{"compound": "boron nitride (BN)", "space_group": "F-43m", "system": "H-vacancy pair (H_i–Va_N), charge +1, spin 1/2, about C3v symmetry, nucleus: N with 4 B at 1.54 to 1.56 Å, 2.21 Å from the atom with the most spin, mean of 3 alike", "method": "DD-PBE0 on HSE06 geometries", "isotropic hyperfine parameter A_iso of ¹⁴N [MHz]": 4.14, "axial part b of the ¹⁴N hyperfine interaction (A∥ = a_iso + 2b) [MHz]": 0.97, "atomic spin population (Voronoi partitioning) [electrons]": 0.012}
{"compound": "wurtzite AlN", "space_group": "P63mc", "system": "Y on Al's site next to Zr on Al's site, charge -1, spin 1, about Cs symmetry, nucleus: N with 2 Al at 1.80 Å, 1 Zr at 2.10 Å and 1 Y at 2.25 Å, 2.1 Å from the atom with the most spin", "method": "PBEsol on HSE06 geometries", "remark": "sensitive to the k-mesh", "isotropic hyperfine parameter A_iso of ¹⁴N [MHz]": -1.90, "axial part b of the ¹⁴N hyperfine interaction (A∥ = a_iso + 2b) [MHz]": -0.60, "CQ(¹⁴N) [MHz]": 0.66, "atomic spin population (Voronoi partitioning) [electrons]": 0.095}
{"compound": "gallium(III) nitride (GaN)", "system": "S-Li pair (S_N–Li_Ga), charge 0, spin 1/2, about Cs symmetry, nucleus: N with 3 Ga at 1.94 to 1.97 Å and 1 Li at 2.23 Å, with the most spin", "method": "DD-PBE0 on HSE06 geometries", "isotropic hyperfine parameter A_iso of ¹⁴N [MHz]": 25.2, "axial part b of the ¹⁴N hyperfine interaction (A∥ = a_iso + 2b) [MHz]": 35.2, "CQ(¹⁴N) [MHz]": 4.07, "atomic spin population (Voronoi partitioning) [electrons]": 0.748}
{"compound": "β-trisilicon tetranitride", "system": "Si-Si pair (Si_N–Si_N), charge -1, spin 1/2, on the N site with 3 Si at a mean 1.73 Å and the N site with 3 Si at a mean 1.73 Å, about C1 symmetry, nucleus: N with 3 Si at 1.69 to 1.77 Å, 1.77 Å from the atom with the most spin", "method": "DD-PBE0 on HSE06 geometries", "remark": "this charge is never the stable one", "isotropic hyperfine parameter A_iso of ¹⁴N [MHz]": 38.8, "axial part b of the ¹⁴N hyperfine interaction (A∥ = a_iso + 2b) [MHz]": 5.44, "CQ(¹⁴N) [MHz]": -1.31, "atomic spin population (Voronoi partitioning) [electrons]": 0.124}